Calculated properties

* NbON (niobium oxynitride) in I4<sub>1</sub>md, No. 109: r2SCAN formation energy -1.90 eV per atom
* Hf2Pt2In in P4/mbm: PBE formation energy -0.91 eV per atom